Calculated properties

Task: estimate the SevenNet-0 (machine-learned potential) result for HfTiIr6 (Fm-3m).
Answer: longitudinal speed of sound in a polycrystal 4.374 km/s, transverse speed of sound in a polycrystal 1.802 km/s and elastic Debye temperature 245.6 K

Q: What does PET-OMat-S (machine-learned potential) give for CoPt₇ (Fm-3m, cubic)?
A: The longitudinal speed of sound in a polycrystal is 3.962 km/s, the transverse speed of sound in a polycrystal is 1.797 km/s and the elastic Debye temperature is 243.7 K.

Task: estimate the DFT-PBEsol result for L12 CoNi3 (Pm-3m) (remark: doubtful: the cell is unstable against strain in DFT).
Answer: longitudinal speed of sound in a polycrystal 6.449 km/s, transverse speed of sound in a polycrystal 3.506 km/s and elastic Debye temperature 533.8 K

Q: What does DFT-PBEsol give for MoW3Rh8 (P-1)?
A: The longitudinal speed of sound in a polycrystal is 6.024 km/s, the transverse speed of sound in a polycrystal is 3.306 km/s and the elastic Debye temperature is 454.7 K.

Task: estimate the MACE-MPA-0 (machine-learned potential) result for Ta₂LaCsO₆ (Fm-3m, cubic).
Answer: longitudinal speed of sound in a polycrystal 5.484 km/s, transverse speed of sound in a polycrystal 2.695 km/s and elastic Debye temperature 375.7 K

Q: What does PET-OMAD-S (machine-learned potential) give for PtSbSe (P213)?
A: The longitudinal speed of sound in a polycrystal is 3.776 km/s, the transverse speed of sound in a polycrystal is 1.811 km/s and the elastic Debye temperature is 219.2 K.

Q: What does PET-OMat-S (machine-learned potential) give for RhRbCs₂O₆ (Fm-3m, cubic)?
A: The longitudinal speed of sound in a polycrystal is 3.222 km/s, the transverse speed of sound in a polycrystal is 1.729 km/s and the elastic Debye temperature is 208.6 K.

Q: What does SevenNet-l3i5 (machine-learned potential) give for HfWMn4 (F-43m)?
A: The longitudinal speed of sound in a polycrystal is 4.749 km/s, the transverse speed of sound in a polycrystal is 1.620 km/s and the elastic Debye temperature is 230.8 K.